Relaxed structures from a DFT study of Cd on Si's site at the 30° Shockley partial in Si (Fd-3m)

They can include metastable forms and reference structures, such as a clean host or a free molecule. Learned potentials proposed many of the starting structures, and made any amorphous part.

The defect in the dipole's cell (CdSi575), relaxed in r2SCAN:
576
Lattice="20.5541 -18.8822 0.9265 19.5229 18.8822 -0.7957 0 0 15.3992" pbc="T T T"
Si 11.985 6.644 -0.263
Si 11.995 9.023 -0.306
Si 27.567 9.823 -0.275
Si 25.376 6.678 -0.18
Si 25.359 9.025 -0.189
Si 14.234 9.804 -0.196
Si 14.263 12.171 -0.174
Si 16.548 3.531 -0.081
Si 23.216 3.534 -0.069
Si 16.498 5.886 -0.147
Si 23.167 5.887 -0.126
Si 18.723 6.667 -0.121
Si 18.706 9.024 -0.137
Si 20.929 9.808 -0.135
Si 20.94 12.164 -0.107
Si 16.503 12.951 -0.114
Si 23.159 12.952 -0.135
Si 23.195 15.307 -0.069
Si 21.011 2.741 -0.042
Si 16.564 15.31 -0.043
Si 18.804 16.106 -0.02
Si 12.379 -0.412 0.142
Si 18.911 -0.399 0.086
Si 25.509 -0.41 0.108
Si 14.55 0.387 0.071
Si 21.115 0.387 0.069
Si 19.05 -2.753 0.186
Si 12.423 -2.78 0.266
Si 25.748 -2.757 0.285
Si 28.091 -6.672 0.429
Si 10.289 -6.036 0.431
Si 10.285 -3.728 0.434
Si 8.049 -6.727 0.549
Si 30.344 -5.912 0.566
Si 30.378 -3.55 0.554
Si 5.879 -2.772 0.667
Si 32.622 -2.743 0.848
Si 5.953 -0.391 0.845
Si 3.789 0.411 0.934
Si 39.546 -0.407 1.056
Si 37.352 0.394 1.102
Si 4.063 2.765 1.159
Si 6.331 3.529 1.243
Si 32.801 -0.389 1.257
Si 6.375 5.893 1.323
Si 33.104 3.599 1.412
Si 33.127 5.938 1.464
Si 8.624 6.642 1.527
Si 30.896 2.854 1.621
Si 28.697 6.701 1.585
Si 28.687 9.043 1.616
Si 10.884 9.809 1.607
Si 9.186 -0.625 1.715
Si 10.949 2.693 1.684
Si 13.136 5.876 1.688
Si 26.496 5.897 1.729
Si 15.358 9.026 1.742
Si 24.251 9.804 1.745
Si 13.173 3.513 1.767
Si 26.532 3.541 1.774
Si 19.839 5.881 1.813
Si 15.367 6.664 1.763
Si 22.055 6.667 1.8
Si 22.035 9.02 1.786
Si 17.59 9.808 1.785
Si 17.609 12.167 1.813
Si 24.254 12.152 1.771
Si 19.838 12.954 1.827
Si 17.675 2.742 1.868
Si 24.332 2.747 1.859
Si 19.891 3.527 1.872
Si 19.89 15.311 1.897
Si 22.114 16.11 1.878
Si 15.594 -0.403 2.045
Si 22.22 -0.406 2.012
Si 28.796 -0.402 1.963
Si 11.246 0.366 2.039
Si 17.799 0.39 2.01
Si 24.401 0.393 2.002
Si 17.957 -16.119 2.08
Si 20.184 -15.321 2.069
Si 20.235 -12.964 2.145
Si 20.174 -3.541 2.123
Si 15.726 -2.756 2.132
Si 22.389 -2.757 2.135
Si 15.815 -12.163 2.194
Si 22.466 -12.181 2.167
Si 15.818 -9.814 2.224
Si 22.483 -9.822 2.2
Si 18.034 -9.03 2.191
Si 18.012 -6.678 2.182
Si 24.706 -6.683 2.236
Si 13.57 -5.909 2.24
Si 20.229 -5.895 2.176
Si 13.527 -3.555 2.192
Si 26.897 -3.536 2.249
Si 30.866 0.597 2.241
Si 11.385 -9.071 2.338
Si 24.716 -9.044 2.252
Si 26.937 -5.899 2.322
Si 9.171 -2.885 2.325
Si 29.124 -2.723 2.342
Si 29.201 -9.859 2.417
Si 11.375 -6.732 2.365
Si 31.469 -6.704 2.51
Si 6.942 -5.955 2.493
Si 6.962 -3.617 2.542
Si 33.709 -5.919 2.674
Si 7.257 0.365 2.695
Si 33.763 -3.554 2.751
Si 36.024 -2.779 2.82
Si 2.718 -0.404 2.851
Si 0.528 0.4 2.898
Si 36.285 -0.421 3.022
Si 34.116 0.378 3.099
Si 7.476 2.706 3.151
Si 34.194 2.759 3.286
Si 32.023 6.713 3.409
Si 9.746 3.43 3.541
Si 29.784 3.71 3.51
Si 9.752 5.821 3.486
Si 29.783 6.019 3.524
Si 11.99 6.636 3.592
Si 11.999 9.012 3.556
Si 27.581 9.81 3.569
Si 14.316 2.733 3.734
Si 27.644 2.763 3.696
Si 16.493 5.881 3.705
Si 23.175 5.887 3.723
Si 18.718 6.665 3.73
Si 25.386 6.68 3.662
Si 18.705 9.022 3.712
Si 25.365 9.029 3.657
Si 14.235 9.805 3.659
Si 20.928 9.81 3.713
Si 14.261 12.174 3.684
Si 20.946 12.167 3.74
Si 16.501 12.95 3.743
Si 23.166 12.958 3.71
Si 21.016 2.743 3.808
Si 16.54 3.524 3.772
Si 23.222 3.534 3.781
Si 16.558 15.309 3.818
Si 23.216 15.314 3.774
Si 18.795 16.106 3.837
Si 18.933 -0.398 3.937
Si 25.511 -0.403 3.939
Si 21.127 0.39 3.928
Si 27.684 0.394 3.859
Si 21.273 -16.115 3.987
Si 16.878 -15.317 4.03
Si 23.516 -15.321 4.017
Si 19.053 -2.752 4.037
Si 12.226 -0.43 4.049
Si 14.439 0.384 3.954
Si 16.913 -12.961 4.101
Si 23.573 -12.962 4.095
Si 19.133 -12.174 4.079
Si 19.143 -9.817 4.113
Si 21.367 -9.035 4.122
Si 21.348 -6.678 4.111
Si 16.902 -5.895 4.108
Si 23.574 -5.9 4.144
Si 16.847 -3.542 4.058
Si 23.521 -3.544 4.083
Si 12.417 -2.776 4.124
Si 25.741 -2.75 4.133
Si 25.816 -12.188 4.165
Si 12.506 -9.838 4.235
Si 25.843 -9.821 4.191
Si 14.711 -9.032 4.159
Si 14.692 -6.683 4.154
Si 28.084 -9.043 4.313
Si 28.093 -6.664 4.272
Si 10.246 -5.917 4.287
Si 10.226 -3.555 4.297
Si 30.346 -3.459 4.323
Si 8.046 -6.726 4.398
Si 30.334 -5.85 4.374
Si 5.92 -2.791 4.509
Si 6.133 -0.429 4.632
Si 32.636 -2.74 4.662
Si 3.927 0.393 4.737
Si 30.93 0.605 4.702
Si 39.501 -0.407 4.943
Si 32.988 -0.405 5
Si 37.311 0.396 4.998
Si 4.082 2.757 4.999
Si 6.345 3.52 5.077
Si 33.132 3.612 5.232
Si 6.384 5.889 5.164
Si 30.93 2.864 5.339
Si 33.138 5.95 5.309
Si 8.63 6.645 5.371
Si 10.876 9.841 5.445
Si 10.921 2.679 5.55
Si 13.128 5.861 5.545
Si 28.69 6.732 5.482
Si 28.685 9.066 5.49
Si 13.158 3.495 5.624
Si 26.535 3.553 5.619
Si 26.494 5.907 5.581
Si 15.361 6.656 5.615
Si 22.055 6.669 5.646
Si 15.359 9.018 5.592
Si 22.034 9.021 5.634
Si 17.591 9.803 5.635
Si 24.247 9.811 5.587
Si 24.248 12.156 5.622
Si 28.988 -0.358 5.696
Si 17.679 2.744 5.716
Si 24.339 2.748 5.71
Si 19.892 3.53 5.72
Si 19.84 5.884 5.66
Si 17.616 12.162 5.661
Si 19.844 12.952 5.674
Si 19.901 15.31 5.741
Si 22.127 16.109 5.72
Si 17.819 0.392 5.842
Si 17.955 -16.116 5.939
Si 20.182 -15.317 5.926
Si 15.626 -0.402 5.857
Si 22.239 -0.401 5.871
Si 24.432 0.394 5.855
Si 20.235 -12.959 5.998
Si 15.825 -12.155 6.04
Si 22.465 -12.172 6.02
Si 18.038 -9.025 6.043
Si 18.015 -6.673 6.036
Si 20.232 -5.891 6.03
Si 13.535 -3.557 6.043
Si 20.175 -3.536 5.976
Si 15.733 -2.756 5.976
Si 22.39 -2.753 5.989
Si 11.089 0.347 5.989
Si 15.823 -9.806 6.074
Si 22.487 -9.812 6.051
Si 24.721 -9.032 6.104
Si 24.717 -6.668 6.084
Si 13.577 -5.909 6.083
Si 26.921 -3.508 6.09
Si 11.388 -9.067 6.164
Si 11.38 -6.731 6.167
Si 26.952 -5.877 6.166
Si 29.158 -2.687 6.169
Si 29.202 -9.853 6.264
Si 31.447 -6.656 6.341
Si 6.937 -5.959 6.347
Si 9.145 -2.874 6.303
Si 6.944 -3.622 6.42
Si 33.697 -5.904 6.525
Si 33.739 -3.537 6.603
Si 2.783 -0.403 6.649
Si 7.09 0.394 6.649
Si 36.002 -2.769 6.673
Si 0.593 0.401 6.708
Si 36.18 -0.404 6.907
Si 9.14 -0.622 6.96
Si 33.982 0.421 6.992
Si 7.447 2.724 7.022
Si 34.165 2.785 7.14
Si 29.841 3.574 7.328
Si 9.744 5.83 7.339
Si 32.031 6.722 7.256
Si 9.73 3.441 7.397
Si 29.825 5.927 7.359
Si 11.983 6.647 7.437
Si 11.994 9.026 7.393
Si 27.566 9.829 7.424
Si 27.658 2.779 7.533
Si 25.369 6.7 7.497
Si 25.355 9.041 7.5
Si 14.235 9.806 7.502
Si 14.264 12.172 7.523
Si 27.844 0.43 7.62
Si 14.329 2.733 7.582
Si 16.548 3.531 7.621
Si 23.219 3.535 7.626
Si 16.499 5.887 7.555
Si 23.168 5.889 7.571
Si 18.723 6.668 7.58
Si 18.707 9.024 7.564
Si 20.93 9.809 7.565
Si 20.941 12.165 7.594
Si 16.505 12.95 7.585
Si 23.16 12.952 7.565
Si 23.195 15.308 7.632
Si 25.636 -0.386 7.748
Si 21.014 2.743 7.656
Si 16.566 15.309 7.655
Si 18.807 16.107 7.678
Si 21.29 -16.113 7.831
Si 12.376 -0.412 7.844
Si 18.919 -0.397 7.795
Si 14.547 0.387 7.776
Si 21.125 0.39 7.78
Si 16.866 -15.315 7.883
Si 23.529 -15.321 7.858
Si 23.581 -12.961 7.939
Si 19.133 -12.171 7.931
Si 16.846 -3.536 7.911
Si 23.539 -3.529 7.931
Si 19.055 -2.749 7.892
Si 16.911 -12.957 7.952
Si 25.823 -12.19 8.009
Si 19.148 -9.813 7.963
Si 25.847 -9.82 8.039
Si 14.709 -9.03 8.009
Si 21.372 -9.028 7.973
Si 14.685 -6.681 8.007
Si 21.36 -6.67 7.96
Si 16.897 -5.889 7.96
Si 23.587 -5.888 7.994
Si 12.423 -2.779 7.967
Si 25.764 -2.736 7.977
Si 12.495 -9.815 8.085
Si 28.093 -6.654 8.122
Si 10.289 -6.034 8.13
Si 10.285 -3.726 8.134
Si 28.085 -9.036 8.161
Si 8.049 -6.723 8.248
Si 30.327 -5.827 8.228
Si 30.331 -3.43 8.187
Si 5.879 -2.773 8.367
Si 32.613 -2.723 8.525
Si 5.951 -0.392 8.546
Si 3.787 0.411 8.636
Si 39.566 -0.407 8.753
Si 37.38 0.398 8.795
Si 32.874 -0.38 8.916
Si 4.063 2.766 8.86
Si 6.331 3.532 8.943
Si 6.376 5.897 9.023
Si 33.126 3.619 9.105
Si 33.14 5.956 9.161
Si 8.625 6.65 9.225
Si 30.909 2.916 9.284
Si 28.701 6.727 9.29
Si 28.69 9.063 9.32
Si 10.877 9.84 9.291
Si 9.184 -0.625 9.416
Si 10.948 2.693 9.384
Si 26.517 3.612 9.426
Si 13.135 5.877 9.387
Si 26.489 5.947 9.405
Si 15.358 9.028 9.441
Si 24.252 9.803 9.445
Si 13.171 3.514 9.467
Si 19.84 5.882 9.513
Si 15.366 6.667 9.463
Si 22.056 6.668 9.498
Si 22.037 9.02 9.486
Si 17.589 9.809 9.485
Si 17.608 12.169 9.514
Si 24.254 12.151 9.472
Si 19.837 12.955 9.528
Si 28.852 -0.337 9.618
Si 17.677 2.743 9.567
Si 24.345 2.757 9.55
Si 19.894 3.528 9.571
Si 19.889 15.312 9.598
Si 22.114 16.109 9.58
Si 15.595 -0.401 9.747
Si 22.292 -0.392 9.698
Si 11.243 0.366 9.739
Si 17.8 0.391 9.711
Si 24.506 0.404 9.671
Si 17.966 -16.115 9.781
Si 20.191 -15.317 9.77
Si 20.241 -12.959 9.846
Si 20.193 -3.528 9.826
Si 15.727 -2.754 9.833
Si 22.416 -2.744 9.841
Si 30.938 0.646 9.787
Si 15.827 -12.15 9.893
Si 22.471 -12.173 9.867
Si 15.827 -9.802 9.923
Si 22.49 -9.813 9.9
Si 18.043 -9.02 9.891
Si 18.023 -6.668 9.882
Si 24.719 -6.667 9.936
Si 13.573 -5.904 9.941
Si 20.241 -5.883 9.878
Si 13.529 -3.552 9.893
Si 26.919 -3.507 9.945
Si 11.39 -9.061 10.039
Si 24.723 -9.031 9.952
Si 26.951 -5.875 10.021
Si 9.17 -2.885 10.026
Si 29.201 -9.848 10.115
Si 11.377 -6.724 10.066
Si 29.136 -2.668 10.051
Si 31.455 -6.659 10.181
Si 6.943 -5.956 10.195
Si 6.962 -3.618 10.243
Si 33.706 -5.91 10.364
Si 33.756 -3.547 10.434
Si 7.255 0.365 10.395
Si 36.022 -2.776 10.512
Si 2.717 -0.405 10.555
Si 0.527 0.4 10.604
Si 36.318 -0.422 10.71
Si 34.158 0.376 10.779
Si 7.476 2.706 10.851
Si 34.198 2.757 10.981
Si 32.034 6.724 11.107
Si 9.746 3.432 11.239
Si 29.801 3.732 11.2
Si 9.752 5.824 11.183
Si 29.796 6.037 11.225
Si 11.994 9.026 11.242
Si 27.618 2.9 11.346
Si 11.987 6.646 11.284
Si 27.582 9.81 11.277
Si 27.725 0.598 11.442
Si 14.316 2.734 11.432
Si 16.493 5.882 11.404
Si 23.178 5.888 11.42
Si 18.719 6.666 11.429
Si 25.388 6.681 11.364
Si 18.706 9.023 11.412
Si 25.366 9.029 11.36
Si 14.232 9.811 11.355
Si 20.929 9.809 11.414
Si 14.255 12.18 11.379
Si 20.945 12.166 11.441
Si 16.497 12.953 11.442
Si 23.167 12.953 11.413
Si 21.023 2.744 11.504
Si 16.541 3.525 11.471
Si 23.228 3.535 11.474
Si 16.551 15.312 11.516
Si 23.216 15.311 11.476
Si 18.789 16.107 11.536
Si 18.954 -0.395 11.625
Si 21.157 0.392 11.607
Si 21.274 -16.114 11.689
Si 16.88 -15.314 11.728
Si 23.517 -15.319 11.718
Si 19.06 -2.748 11.735
Si 12.225 -0.43 11.748
Si 25.602 -0.359 11.653
Si 14.437 0.385 11.653
Si 16.917 -12.957 11.8
Si 23.575 -12.96 11.795
Si 19.137 -12.168 11.78
Si 19.149 -9.81 11.813
Si 21.375 -9.024 11.821
Si 21.363 -6.664 11.811
Si 16.906 -5.89 11.807
Si 23.593 -5.879 11.846
Si 16.852 -3.538 11.757
Si 23.564 -3.516 11.791
Si 12.416 -2.776 11.824
Si 25.8 -2.714 11.848
Si 25.818 -12.184 11.865
Si 12.513 -9.828 11.935
Si 25.846 -9.815 11.891
Si 14.717 -9.025 11.858
Si 14.696 -6.677 11.854
Si 28.086 -9.032 12.013
Si 28.101 -6.647 11.974
Si 10.245 -5.916 11.988
Si 10.226 -3.555 11.998
Si 30.353 -3.437 12.05
Si 8.046 -6.726 12.102
Si 30.342 -5.834 12.071
Si 5.919 -2.792 12.21
Si 31.019 0.592 12.164
Si 6.131 -0.429 12.334
Si 32.648 -2.749 12.356
Si 3.924 0.393 12.44
Si 39.491 -0.407 12.649
Si 33.02 -0.419 12.667
Si 37.297 0.395 12.708
Si 4.082 2.756 12.699
Si 6.345 3.52 12.777
Si 33.113 3.589 12.925
Si 6.384 5.888 12.863
Si 30.911 2.801 13.015
Si 33.129 5.933 13.007
Si 8.63 6.645 13.07
Si 10.878 9.836 13.141
Si 10.921 2.679 13.248
Si 13.126 5.866 13.239
Si 28.696 6.715 13.192
Si 28.688 9.054 13.196
Si 13.157 3.499 13.32
Si 26.53 3.556 13.333
Si 26.494 5.907 13.291
Si 15.36 6.658 13.313
Si 22.058 6.667 13.345
Si 15.356 9.021 13.289
Si 22.035 9.019 13.334
Si 17.589 9.804 13.334
Si 24.25 9.802 13.295
Si 24.249 12.149 13.325
Si 17.681 2.744 13.413
Si 24.333 2.754 13.412
Si 19.896 3.528 13.418
Si 19.842 5.883 13.359
Si 17.612 12.163 13.36
Si 19.841 12.953 13.374
Si 19.896 15.31 13.44
Si 22.124 16.109 13.42
Si 15.63 -0.402 13.55
Cd 29.029 -0.336 13.451
Si 17.825 0.392 13.529
Si 24.44 0.401 13.545
Si 17.95 -16.117 13.64
Si 20.179 -15.317 13.627
Si 22.246 -0.4 13.559
Si 20.234 -12.959 13.698
Si 15.818 -12.165 13.739
Si 22.465 -12.171 13.719
Si 18.036 -9.029 13.742
Si 18.014 -6.675 13.735
Si 20.232 -5.891 13.728
Si 13.534 -3.557 13.741
Si 20.18 -3.536 13.673
Si 15.732 -2.756 13.673
Si 22.397 -2.752 13.685
Si 11.089 0.348 13.688
Si 15.819 -9.813 13.773
Si 22.489 -9.81 13.75
Si 24.725 -9.029 13.803
Si 24.725 -6.662 13.787
Si 13.576 -5.91 13.783
Si 26.973 -3.484 13.82
Si 11.388 -9.07 13.865
Si 11.379 -6.733 13.868
Si 26.963 -5.866 13.875
Si 29.202 -9.853 13.962
Si 31.45 -6.665 14.039
Si 6.937 -5.959 14.049
Si 9.144 -2.874 14.003
Si 29.267 -2.806 14.008
Si 6.944 -3.622 14.121
Si 33.696 -5.906 14.228
Si 33.739 -3.54 14.307
Si 7.092 0.394 14.348
Si 35.997 -2.769 14.376
Si 2.777 -0.404 14.351
Si 0.584 0.399 14.413
Si 36.138 -0.402 14.615
Si 9.142 -0.622 14.66
Si 33.922 0.413 14.71
Si 7.447 2.724 14.721
Si 34.144 2.774 14.842
Si 29.832 3.486 15.039
Si 9.745 5.829 15.037
Si 32.018 6.698 14.956
Si 9.731 3.441 15.095
Si 29.822 5.864 15.061
Si 27.631 2.726 15.246
Si 14.329 2.734 15.278
Si 27.667 0.374 15.445
Si 21.286 -16.115 15.531
Si 16.851 -15.323 15.582
Si 23.526 -15.324 15.558
Si 23.578 -12.965 15.638
Si 19.126 -12.178 15.631
Si 16.841 -3.54 15.608
Si 23.525 -3.546 15.63
Si 16.902 -12.966 15.652
Si 25.821 -12.196 15.708
Si 19.142 -9.821 15.662
Si 25.843 -9.828 15.738
Si 14.702 -9.041 15.709
Si 21.366 -9.036 15.671
Si 14.68 -6.689 15.706
Si 21.351 -6.68 15.659
Si 16.892 -5.895 15.658
Si 23.577 -5.901 15.693
Si 12.488 -9.833 15.784
Si 28.082 -9.051 15.862
